First-principles data

crystal	system	theory	remark	reacting Ru-O distance at the transition state [Å]	reacting Ru-C distance at the transition state [Å]
amorphous SiO2 with 4.1 OH per nm²	reaction Ru(acac)2(CO)2 → Ru(acac)2(CO)* + CO (Ru(acac)2(CO)2 = bis(acetylacetonato)dicarbonylruthenium) at a full inhibitor layer of acetic acid (bound by AcOH + OH* → C2H3O2* + H2O; 3.4 per nm²), less one molecule per cell,, 1.45 nm² cell	r2SCAN+rVV10	one patch of a glass that a learned potential made; the slab has a lower form	3.02	3.00